Simulation summary

Formula & Space group & Method & Theoretical band gap [eV] \\
\hline
Fe$_{7}$Ni$_{5}$ & P4/mmm, No. 123 & r²SCAN & 0.00 \\